Relaxed structures from a DFT study of interstitial C near the interface of nitrided SiO2 on 4H-SiC(11-20)

They can include metastable forms and reference structures, such as a clean host or a free molecule. Learned potentials proposed many of the starting structures, and made any amorphous part.

A periodic cell (C69H4N12O60Si107), relaxed in r2SCAN:
252
Lattice="10.6618 0 0 0 10.0772 0 0.2082 1.0451 27.3764" pbc="T T T"
C 2.722 2.076 0.549
Si 10.101 5.508 0.505
Si 2.582 0.102 0.623
Si 0.946 2.84 0.658
Si 6.167 7.81 0.695
C 6.278 9.686 0.701
Si 7.993 0.408 0.754
Si 6.263 2.855 0.794
Si 4.581 5.27 0.8
N 7.842 2.155 0.921
N 0.93 4.583 0.902
N 6.204 4.605 0.905
N 4.588 7.025 0.898
Si 0.779 7.893 0.859
N 0.938 9.638 0.886
N 9.852 7.216 0.983
C 8.965 4.703 2.086
C 3.59 9.64 2.135
Si 0.02 0.259 2.221
Si 5.351 0.259 2.206
C 0.02 2.131 2.158
Si 3.571 2.726 2.209
Si 8.904 2.823 2.174
C 3.58 4.629 2.241
Si 1.819 5.252 2.242
Si 7.186 5.287 2.191
C 1.835 7.148 2.226
C 7.136 7.179 2.171
Si 3.614 7.738 2.212
C 8.911 9.721 2.202
C 5.335 2.142 2.253
Si 8.882 7.824 2.261
Si 2.691 0.216 3.724
C 2.675 2.114 3.735
Si 0.899 2.758 3.739
Si 9.798 5.286 3.708
Si 6.252 7.8 3.745
C 6.252 9.695 3.741
Si 8.033 0.273 3.76
C 8.047 2.17 3.759
Si 6.258 2.775 3.772
C 0.919 4.649 3.774
C 6.28 4.665 3.761
Si 4.489 5.268 3.776
C 4.477 7.169 3.776
C 9.796 7.191 3.784
Si 0.921 7.794 3.777
C 0.91 9.687 3.761
Si 5.368 0.245 5.283
Si 10.696 0.245 5.303
C 5.363 2.139 5.298
C 10.693 2.138 5.29
Si 3.583 2.753 5.284
Si 8.919 2.774 5.298
C 3.589 4.642 5.302
C 8.926 4.66 5.279
Si 1.809 5.275 5.302
Si 7.152 5.286 5.294
C 1.815 7.172 5.304
C 7.147 7.182 5.285
Si 3.591 7.797 5.301
Si 8.921 7.807 5.311
C 3.589 9.686 5.275
C 8.917 9.698 5.296
C 2.699 2.136 6.83
C 8.03 2.144 6.839
Si 0.923 2.762 6.829
Si 6.253 2.767 6.832
C 0.926 4.65 6.838
C 6.259 4.655 6.833
Si 4.482 5.28 6.834
Si 9.814 5.286 6.822
C 4.483 7.176 6.837
C 9.815 7.18 6.84
Si 0.928 7.801 6.836
Si 6.258 7.804 6.822
C 0.926 9.69 6.841
C 6.256 9.693 6.822
Si 2.701 10.32 6.825
Si 8.033 10.328 6.833
C 5.365 2.142 8.364
C 10.698 2.138 8.37
Si 3.59 2.764 8.372
Si 8.922 2.764 8.376
C 3.593 4.652 8.371
C 8.925 4.653 8.365
Si 1.816 5.282 8.369
Si 7.151 5.287 8.364
C 1.824 7.177 8.364
C 7.154 7.18 8.354
Si 3.598 7.803 8.372
Si 8.93 7.803 8.369
C 3.593 9.693 8.368
C 8.927 9.692 8.371
Si 5.371 10.325 8.357
Si 10.703 10.322 8.382
C 2.7 2.14 9.921
C 8.031 2.141 9.919
Si 0.92 2.759 9.91
Si 6.254 2.768 9.896
C 0.927 4.648 9.905
C 6.262 4.657 9.901
Si 4.488 5.286 9.902
Si 9.813 5.28 9.903
C 4.498 7.183 9.91
C 9.828 7.175 9.898
Si 0.943 7.799 9.899
Si 6.274 7.806 9.89
C 0.935 9.689 9.93
C 6.265 9.694 9.887
Si 2.71 10.321 9.916
Si 8.043 10.324 9.908
C 10.695 2.134 11.448
C 5.372 2.152 11.428
C 8.916 4.646 11.449
C 3.611 4.662 11.44
Si 1.826 5.272 11.432
Si 7.144 5.291 11.436
C 1.841 7.179 11.42
C 7.17 7.188 11.419
Si 8.956 7.805 11.431
C 8.931 9.696 11.448
Si 5.388 10.328 11.417
Si 3.584 2.77 11.461
Si 8.911 2.751 11.467
Si 3.622 7.804 11.453
C 3.602 9.701 11.462
Si 10.709 10.314 11.479
C 2.66 2.15 13.047
C 8.012 2.13 13.046
Si 0.885 2.727 13.014
Si 6.246 2.777 12.98
C 0.928 4.631 12.978
C 6.262 4.666 13.012
Si 4.478 5.295 12.998
Si 9.841 5.288 12.957
C 4.548 7.177 13.018
C 9.883 7.175 12.962
Si 0.99 7.793 12.976
Si 6.313 7.803 12.977
C 6.285 9.697 12.955
Si 2.7 10.342 13.011
Si 8.062 10.303 13.015
C 0.945 9.682 13.078
N 2.011 7.112 14.243
N 10.569 2.01 14.328
N 5.222 2.149 14.257
N 3.491 4.631 14.317
N 7.319 7.144 14.278
Si 1.883 5.375 14.409
Si 8.933 7.82 14.441
N 9.004 9.583 14.352
Si 5.344 10.464 14.372
Si 8.985 2.77 14.539
Si 3.643 2.879 14.472
C 8.998 4.672 14.542
Si 7.243 5.383 14.453
Si 3.587 7.827 14.482
C 3.647 9.692 14.489
Si 10.593 10.334 14.555
H 3.138 10.046 15.395
O 6.359 10.136 15.577
O 0.924 5.155 15.727
H 8.407 2.281 15.81
O 6.459 4.918 15.787
O 9.64 7.109 15.752
Si 9.984 5.498 15.908
O 4.187 7.321 15.907
O 3.167 2.522 16.008
O 0.449 9.894 16.063
O 4.178 4.689 17.139
Si 5.763 5.052 17.216
Si 6.424 10.015 17.154
Si 3.371 3.319 17.421
O 9.569 5.031 17.401
Si 4.671 7.593 17.42
O 5.167 9.118 17.615
O 7.802 9.318 17.562
O 5.882 6.569 17.744
Si 0.555 9.954 17.69
O 6.456 1.402 17.788
O 0.429 1.421 18.124
O 1.935 3.567 18.09
O 6.451 4.005 18.227
O 1.98 9.397 18.209
O 4.27 2.509 18.514
O 3.48 7.324 18.478
O 10.112 9.117 18.545
Si 5.881 2.575 18.707
Si 0.984 2.637 19.01
Si 9.927 4.998 18.973
Si 8.559 9.261 18.98
O 0.492 6.018 19.302
Si 2.773 8.511 19.31
O 10.363 3.514 19.445
O 7.923 8.009 19.778
O 8.669 5.473 19.878
O 8.315 10.579 19.901
O 3.941 9.387 19.999
O 6.391 2.37 20.212
O 1.868 2.127 20.262
O 1.827 7.912 20.483
Si 0.712 6.776 20.721
Si 8.486 6.845 20.734
Si 7.273 1.212 20.923
O 9.949 7.391 21.2
Si 4.602 9.787 21.408
O 6.176 10.18 21.388
Si 2.376 1.825 21.749
O 3.741 0.982 21.894
O 1.09 5.71 21.89
O 7.53 6.567 21.99
O 8.148 1.914 22.095
O 4.448 8.513 22.389
O 1.15 1.029 22.469
O 2.704 3.159 22.613
O 9.752 4.088 22.622
O 7.075 4.149 22.902
Si 8.411 3.227 23.014
Si 0.234 5.142 23.149
Si 6.916 5.726 23.239
O 5.386 6.261 23.475
Si 5.138 7.862 23.684
O 6.606 8.466 23.92
O 10.218 6.344 23.963
Si 1.074 10.853 24.061
Si 2.375 3.386 24.183
O 1.25 4.524 24.235
O 2.016 9.589 24.397
O 8.675 2.739 24.543
O 10.226 10.665 24.535
O 7.733 5.928 24.624
O 1.737 2.04 24.824
O 4.283 8.334 24.98
O 7.628 10.482 24.998
O 3.655 3.746 25.08
Si 9.128 6.591 25.115
O 8.95 8.199 25.135
Si 8.949 1.301 25.222
Si 7.496 8.892 25.186
Si 2.979 9.049 25.557
O 2.075 7.652 25.956
Si 4.049 3.976 26.629
O 9.482 5.998 26.572
O 6.849 8.407 26.58
O 3.212 10.181 26.707
O 9.162 1.313 26.814
O 5.601 3.465 26.838
H 0.404 3.598 26.798
C 1.163 7.702 26.843
O 4.101 5.603 26.866
H 5.96 11.097 27.186

A periodic cell (C69H4N12O60Si107, charge +1, net moment 1 μB), relaxed in r2SCAN:
252
Lattice="10.6618 0 0 0 10.0772 0 0.2082 1.0451 27.3764" pbc="T T T"
Si 2.634 0.192 0.628
C 2.708 2.133 0.567
Si 0.927 2.868 0.643
Si 8.002 0.401 0.728
Si 9.912 5.35 0.713
Si 6.175 7.816 0.683
C 6.288 9.689 0.695
Si 6.253 2.851 0.79
Si 4.574 5.278 0.786
N 0.996 9.601 0.841
N 7.837 2.149 0.914
N 0.845 4.624 0.893
N 6.194 4.605 0.902
N 4.586 7.041 0.883
N 9.962 7.119 0.919
Si 0.846 7.867 0.856
C 0.021 2.122 2.139
C 8.906 4.658 2.146
C 7.165 7.167 2.142
C 3.604 9.657 2.134
Si 0.046 0.244 2.184
Si 5.367 0.263 2.204
C 5.332 2.144 2.249
Si 3.57 2.742 2.214
Si 8.887 2.769 2.19
C 3.567 4.639 2.227
Si 1.801 5.246 2.23
Si 7.138 5.279 2.21
C 1.867 7.137 2.202
Si 3.64 7.755 2.21
Si 8.927 7.798 2.201
C 8.941 9.695 2.161
Si 2.705 0.218 3.725
Si 8.049 0.246 3.747
C 2.677 2.115 3.731
Si 0.901 2.746 3.736
Si 9.8 5.275 3.745
C 9.805 7.179 3.75
Si 6.274 7.798 3.736
C 0.922 9.683 3.735
C 6.268 9.688 3.73
C 8.045 2.146 3.758
Si 6.253 2.764 3.774
C 0.915 4.64 3.763
C 6.265 4.658 3.766
Si 4.477 5.269 3.775
C 4.495 7.172 3.764
Si 0.924 7.796 3.769
Si 0.041 0.239 5.293
Si 5.378 0.238 5.281
C 5.365 2.132 5.293
C 10.695 2.13 5.28
Si 3.585 2.748 5.287
Si 8.921 2.758 5.301
C 3.587 4.638 5.296
C 8.921 4.648 5.282
Si 1.811 5.266 5.3
Si 7.146 5.28 5.3
C 1.825 7.166 5.28
C 7.155 7.175 5.273
Si 3.604 7.796 5.297
Si 8.927 7.799 5.298
C 3.598 9.683 5.268
C 8.928 9.685 5.281
C 2.702 2.131 6.825
C 8.033 2.135 6.834
Si 0.926 2.755 6.828
Si 6.256 2.76 6.833
C 0.927 4.643 6.83
C 6.259 4.648 6.83
Si 4.482 5.275 6.836
Si 9.815 5.277 6.828
C 4.488 7.171 6.827
C 9.82 7.172 6.821
Si 0.932 7.797 6.828
Si 6.264 7.798 6.819
C 0.933 9.684 6.826
C 6.262 9.686 6.814
Si 2.709 10.316 6.824
Si 8.039 10.319 6.829
C 7.158 7.174 8.346
C 5.368 2.136 8.359
C 10.701 2.132 8.362
Si 3.592 2.758 8.374
Si 8.925 2.757 8.377
C 3.594 4.647 8.365
C 8.926 4.646 8.362
Si 1.818 5.276 8.368
Si 7.152 5.281 8.367
C 1.827 7.171 8.35
Si 3.603 7.799 8.37
Si 8.933 7.797 8.363
C 3.598 9.687 8.361
C 8.932 9.685 8.36
Si 5.375 10.32 8.357
Si 10.707 10.316 8.378
C 2.702 2.135 9.916
C 8.033 2.135 9.913
Si 0.923 2.753 9.91
Si 6.256 2.763 9.897
C 0.929 4.642 9.899
C 6.263 4.652 9.898
Si 4.489 5.281 9.903
Si 9.815 5.274 9.905
C 4.5 7.178 9.903
C 9.83 7.17 9.888
Si 0.945 7.795 9.895
Si 6.277 7.801 9.889
C 0.938 9.684 9.921
C 6.269 9.688 9.881
Si 2.714 10.316 9.915
Si 8.046 10.319 9.906
C 5.374 2.148 11.424
C 10.697 2.129 11.443
C 8.917 4.641 11.447
C 3.612 4.657 11.436
Si 1.826 5.268 11.432
Si 7.144 5.287 11.438
C 1.843 7.175 11.412
C 7.171 7.183 11.413
Si 8.957 7.8 11.429
C 8.934 9.692 11.441
Si 5.391 10.324 11.417
Si 8.913 2.747 11.467
Si 3.585 2.765 11.463
Si 3.623 7.8 11.452
C 3.604 9.696 11.457
Si 10.711 10.309 11.479
C 2.661 2.146 13.043
C 8.014 2.127 13.042
Si 0.886 2.724 13.014
Si 6.246 2.773 12.981
C 0.927 4.627 12.976
C 6.262 4.663 13.011
Si 4.477 5.291 12.999
Si 9.84 5.284 12.959
C 4.548 7.174 13.014
C 9.883 7.172 12.956
Si 0.99 7.79 12.974
Si 6.313 7.8 12.976
C 6.287 9.694 12.952
Si 2.701 10.339 13.01
Si 8.063 10.3 13.014
C 0.946 9.678 13.075
N 2.011 7.108 14.236
N 10.569 2.007 14.324
N 5.221 2.145 14.255
N 3.489 4.628 14.313
N 7.32 7.141 14.272
N 9.005 9.58 14.346
Si 1.88 5.372 14.41
Si 8.932 7.819 14.438
Si 5.345 10.46 14.374
Si 8.986 2.768 14.541
Si 3.642 2.876 14.474
C 8.995 4.67 14.544
Si 7.24 5.381 14.459
Si 3.586 7.824 14.481
C 3.648 9.689 14.485
Si 10.593 10.332 14.559
H 3.138 10.043 15.392
O 6.359 10.131 15.578
O 0.919 5.154 15.727
O 9.642 7.111 15.746
H 8.406 2.273 15.808
O 6.453 4.926 15.792
Si 9.98 5.501 15.914
O 4.181 7.319 15.905
O 3.159 2.521 16.006
O 0.442 9.896 16.069
O 4.164 4.69 17.134
Si 5.748 5.056 17.221
Si 6.41 10.019 17.159
Si 3.355 3.323 17.42
O 9.554 5.049 17.408
Si 4.655 7.599 17.422
O 5.15 9.124 17.613
O 7.788 9.328 17.578
Si 0.539 9.968 17.699
O 6.436 1.409 17.786
O 5.862 6.572 17.753
O 0.395 1.438 18.12
O 1.916 3.574 18.083
O 6.434 4.009 18.233
O 1.97 9.433 18.229
O 4.248 2.514 18.518
O 3.454 7.34 18.473
O 10.099 9.129 18.557
Si 5.86 2.579 18.709
Si 0.958 2.653 19.003
Si 9.903 5.019 18.983
Si 8.546 9.275 18.995
O 0.465 6.043 19.309
Si 2.76 8.527 19.315
O 10.346 3.536 19.452
O 7.903 8.027 19.799
O 8.648 5.491 19.901
O 8.303 10.593 19.92
O 3.942 9.377 20.019
O 6.361 2.368 20.218
O 1.839 2.136 20.259
O 1.809 7.936 20.489
Si 0.69 6.804 20.723
Si 8.466 6.864 20.754
Si 7.254 1.224 20.933
O 9.928 7.412 21.22
Si 4.592 9.807 21.421
O 6.17 10.184 21.417
Si 2.366 1.839 21.735
O 3.745 1.021 21.881
O 1.072 5.743 21.898
O 7.517 6.598 22.028
O 8.117 1.947 22.107
O 4.399 8.564 22.447
O 1.165 1.008 22.467
O 2.667 3.174 22.61
O 9.735 4.117 22.636
O 7.056 4.188 22.949
Si 8.39 3.259 23.022
Si 0.216 5.176 23.151
Si 6.899 5.766 23.279
O 5.365 6.302 23.53
Si 5.1 7.9 23.724
O 6.567 8.51 23.942
O 10.195 6.365 23.985
Si 1.046 10.887 24.057
Si 2.342 3.419 24.173
O 1.246 4.58 24.239
O 2.019 9.659 24.485
O 10.194 10.665 24.502
O 8.669 2.765 24.552
O 7.714 5.97 24.676
O 1.659 2.095 24.82
O 4.239 8.371 25.044
O 7.605 10.513 25.021
O 3.627 3.746 25.081
Si 9.119 6.63 25.138
O 8.945 8.238 25.146
Si 8.939 1.321 25.206
Si 7.487 8.921 25.185
Si 3.09 9.315 25.626
O 1.571 7.136 26.09
Si 4.038 3.994 26.617
O 9.524 6.075 26.609
C 1.875 8.17 26.575
O 6.848 8.407 26.576
O 3.441 10.534 26.635
O 9.184 1.321 26.8
O 5.585 3.475 26.837
H 0.4 3.615 26.779
O 4.09 5.624 26.85
H 5.966 11.097 27.182

A periodic cell (C69H4N12O60Si107, charge +1, net moment 1 μB), relaxed in r2SCAN:
252
Lattice="10.6618 0 0 0 10.0772 0 0.2082 1.0451 27.3764" pbc="T T T"
Si 0.988 2.3 0.44
C 2.826 1.969 0.522
Si 2.721 0.054 0.605
Si 9.676 5.618 0.631
Si 8.007 0.406 0.712
C 0.796 4.927 0.73
Si 6.194 7.824 0.699
C 6.296 9.697 0.702
Si 6.28 2.859 0.759
Si 4.589 5.275 0.765
Si 0.895 7.867 0.788
N 7.868 2.165 0.876
N 6.213 4.612 0.892
N 4.621 7.027 0.901
N 9.908 7.301 0.89
N 1.035 9.608 0.876
C 0.065 2.113 2.079
Si 8.926 2.791 2.131
C 8.93 4.704 2.104
Si 0.072 0.221 2.203
Si 5.391 0.267 2.208
C 5.36 2.153 2.227
Si 3.588 2.715 2.181
C 3.586 4.631 2.21
Si 7.137 5.301 2.208
C 1.868 7.2 2.24
C 7.185 7.189 2.16
Si 3.664 7.748 2.221
Si 8.929 7.877 2.23
C 3.65 9.629 2.154
C 8.946 9.746 2.172
Si 1.886 5.354 2.292
Si 2.726 0.215 3.719
Si 8.066 0.284 3.748
C 2.701 2.115 3.707
C 8.08 2.184 3.725
Si 0.932 2.75 3.688
C 0.916 4.65 3.715
Si 9.807 5.316 3.721
Si 6.288 7.812 3.747
C 6.291 9.706 3.735
Si 6.277 2.776 3.754
C 6.285 4.667 3.76
Si 4.501 5.271 3.773
C 4.513 7.167 3.774
C 9.822 7.213 3.751
Si 0.948 7.818 3.781
C 0.939 9.699 3.755
C 0.055 2.151 5.246
Si 5.394 0.249 5.28
Si 0.057 0.257 5.296
C 5.386 2.144 5.276
Si 3.602 2.753 5.272
Si 8.942 2.781 5.28
C 3.598 4.643 5.284
C 8.939 4.671 5.261
Si 1.825 5.282 5.291
Si 7.162 5.297 5.297
C 1.835 7.176 5.291
C 7.17 7.19 5.278
Si 3.616 7.801 5.301
Si 8.942 7.82 5.3
C 3.614 9.69 5.266
C 8.943 9.709 5.279
C 2.716 2.14 6.809
C 8.05 2.152 6.814
Si 0.94 2.764 6.809
Si 6.27 2.771 6.823
C 0.935 4.653 6.811
C 6.271 4.66 6.822
Si 4.493 5.284 6.831
Si 9.825 5.294 6.818
C 4.499 7.18 6.829
C 9.831 7.188 6.822
Si 0.944 7.808 6.833
Si 6.275 7.81 6.823
C 0.944 9.697 6.826
C 6.275 9.698 6.813
Si 2.72 10.323 6.821
Si 8.052 10.334 6.825
C 5.379 2.146 8.348
C 10.712 2.142 8.345
C 7.166 7.184 8.347
Si 3.602 2.766 8.365
Si 8.935 2.768 8.365
C 3.602 4.654 8.357
C 8.935 4.657 8.35
Si 1.827 5.286 8.361
Si 7.16 5.291 8.364
C 1.835 7.181 8.353
Si 3.61 7.807 8.371
Si 8.941 7.808 8.364
C 3.607 9.696 8.357
C 8.94 9.697 8.357
Si 5.384 10.329 8.355
Si 10.716 10.326 8.376
C 2.709 2.142 9.905
C 8.04 2.144 9.902
Si 0.929 2.76 9.9
Si 6.263 2.771 9.891
C 0.933 4.649 9.889
C 6.269 4.659 9.894
Si 4.494 5.288 9.9
Si 9.819 5.283 9.9
C 4.505 7.184 9.902
C 9.834 7.178 9.887
Si 0.95 7.802 9.896
Si 6.282 7.808 9.89
C 0.943 9.691 9.919
C 6.275 9.696 9.878
Si 2.719 10.323 9.912
Si 8.052 10.327 9.902
C 10.7 2.135 11.433
C 5.378 2.154 11.418
C 8.919 4.646 11.441
C 3.614 4.662 11.431
Si 1.828 5.273 11.429
Si 7.146 5.292 11.44
C 1.844 7.179 11.412
C 7.173 7.188 11.414
Si 8.96 7.806 11.429
C 8.936 9.697 11.438
Si 5.394 10.329 11.415
Si 3.588 2.77 11.456
Si 8.916 2.752 11.461
Si 3.625 7.805 11.452
C 3.607 9.701 11.452
Si 10.713 10.314 11.476
C 6.287 9.697 12.949
C 2.662 2.149 13.032
C 8.015 2.131 13.035
Si 0.886 2.726 13.008
Si 6.246 2.776 12.98
C 0.925 4.63 12.971
C 6.261 4.665 13.014
Si 4.476 5.294 12.998
Si 9.838 5.288 12.958
C 4.547 7.177 13.013
C 9.882 7.175 12.956
Si 0.989 7.793 12.973
Si 6.313 7.802 12.978
Si 2.699 10.341 13.005
Si 8.064 10.303 13.011
C 0.945 9.681 13.07
N 2.008 7.109 14.235
N 10.57 2.006 14.318
N 5.218 2.145 14.252
N 3.486 4.628 14.308
N 7.316 7.14 14.274
N 9.003 9.582 14.344
Si 1.876 5.374 14.409
Si 8.929 7.82 14.44
Si 5.339 10.459 14.37
Si 8.986 2.768 14.536
Si 3.637 2.876 14.468
C 8.992 4.671 14.541
Si 7.234 5.38 14.469
Si 3.583 7.825 14.481
C 3.642 9.69 14.48
Si 10.593 10.329 14.559
H 3.133 10.047 15.386
O 6.336 10.108 15.578
O 0.912 5.154 15.725
O 9.638 7.111 15.747
H 8.404 2.27 15.801
O 6.455 4.921 15.809
Si 9.973 5.499 15.914
O 4.176 7.313 15.903
O 3.131 2.516 15.99
O 0.441 9.876 16.065
O 4.144 4.668 17.123
Si 5.727 5.033 17.231
Si 6.382 10.002 17.16
Si 3.319 3.31 17.411
O 9.53 5.044 17.402
Si 4.627 7.579 17.431
O 5.129 9.102 17.628
O 7.769 9.327 17.569
Si 0.522 9.95 17.699
O 6.398 1.397 17.773
O 5.828 6.549 17.77
O 0.373 1.426 18.092
O 1.881 3.565 18.075
O 6.391 3.981 18.256
O 1.941 9.413 18.258
O 4.2 2.487 18.506
O 3.408 7.311 18.459
O 10.072 9.125 18.559
Si 5.809 2.545 18.715
Si 0.921 2.636 18.989
Si 9.852 4.99 18.983
Si 8.518 9.262 18.991
O 0.414 6.004 19.334
Si 2.718 8.479 19.334
O 10.294 3.502 19.433
O 7.881 7.994 19.761
O 8.589 5.455 19.896
O 8.248 10.557 19.94
O 3.915 9.29 20.053
O 1.784 2.111 20.25
O 6.278 2.292 20.226
O 1.756 7.883 20.498
Si 8.403 6.835 20.739
Si 0.635 6.758 20.752
Si 7.182 1.164 20.956
O 9.864 7.356 21.245
Si 4.536 9.756 21.461
O 6.127 10.098 21.456
Si 2.341 1.803 21.714
O 3.747 1.035 21.821
O 1.018 5.697 21.929
O 7.4 6.615 21.982
O 8.028 1.922 22.122
O 1.186 0.92 22.453
O 4.221 8.578 22.53
O 2.629 3.153 22.576
O 9.635 4.104 22.624
O 6.949 4.187 22.883
Si 8.281 3.258 23.009
Si 10.812 5.108 23.166
Si 6.766 5.764 23.213
O 5.234 6.274 23.487
Si 4.844 7.833 23.81
O 10.166 6.301 24.027
Si 1.017 10.804 24.044
Si 2.326 3.349 24.147
O 6.256 8.538 24.092
O 1.155 4.442 24.241
O 10.124 10.768 24.421
O 8.534 2.802 24.558
O 7.605 5.973 24.595
O 1.81 9.502 24.55
O 1.751 1.974 24.779
O 8.801 8.276 24.887
Si 8.988 6.682 25.026
O 7.512 10.54 24.966
O 3.603 3.742 25.052
O 3.886 8.074 25.113
Si 8.853 1.341 25.158
Si 7.362 8.955 25.15
Si 2.774 9.058 25.76
Si 4.077 3.942 26.575
O 9.298 6.261 26.57
O 6.941 8.42 26.62
O 3.389 10.334 26.625
H 0.468 2.709 26.728
O 9.125 1.28 26.752
O 5.641 3.476 26.79
O 1.801 8.292 26.826
O 4.096 5.565 26.866
H 5.971 11.096 27.187
N 1.15 5.029 27.336
